DFT results

| Compound | Symmetry | Case | Theory | Remark | Surface energy γ [J/m²] |
|---|---|---|---|---|---|
| Ba1 Cd2(110) surface | Imma, #74 | 4.4 Å film | PET-MAD-S 1.6 (machine-learned potential) | - | 0.63 |
| Co2 Cu4 Ni1 Pt1(11-20) surface | P3m1, #156 | 3.8 Å film | DFT-PBEsol | - | 2.17 |
| trirutile-type NiTa2O6(100) surface | - | 9.5 Å film | DFT (r2SCAN) | - | 1.35 |
| SrCuInS3 | P21/m | (010) surface, 7.8 Å film | DFT-PBEsol | - | 0.55 |
| LaNi2Si2 | P4/nmm | (100) surface, 6.1 Å film | r2SCAN+rVV10 | doubtful: it includes the strain energy of another functional's geometry | 1.68 |
| Nb5Pt4Cu | P4/mmm | (110) surface, 7.9 Å film | DFT (r2SCAN) | - | 2.44 |
| Cr1 Mo4 V8(100) surface | C2/m, #12 | 8.5 Å film | hybrid DFT (HSE06) | doubtful: it includes the strain energy of another functional's geometry | 3.18 |
| Ag8 Mg1 Sn2(001) surface | C2/m, #12 | 12.7 Å film | DFT (r2SCAN) | - | 0.78 |
| Ag1 Sc4 Zn5(110) surface | P4/mmm, #123 | 9.3 Å film | HSEsol | doubtful: it includes the strain energy of another functional's geometry | 1.41 |
| Rb5Cl4I | C2/m | (100) surface, 20.5 Å film | LAK | doubtful: it includes the strain energy of another functional's geometry | 0.29 |
| wurtzite AlP | P63mc | (11-20) surface, 3.9 Å film | DFT (r2SCAN) | - | 0.80 |
| CaAu2In | P63/mmc | (10-10) surface, 8.1 Å film | DFT-PBEsol | - | 1.09 |
| Mg4PdAl | I422 | (100) surface, 6.7 Å film | EAM (force field) | - | 0.63 |
| Au2 Cu5 Pd4(100) surface | C2/m, #12 | 6.4 Å film | OFR2 | doubtful: it includes the strain energy of another functional's geometry | 1.73 |
| Mo1 N2 Zr1(010) surface | Pnma, #62 | 7.6 Å film | r2SCAN+SOC | doubtful: it includes the strain energy of another functional's geometry | 2.40 |
| Al4 Ir1 Ni2 Rh1(110) surface | P4/mmm, #123 | 10.4 Å film | DFT-PBEsol | - | 1.89 |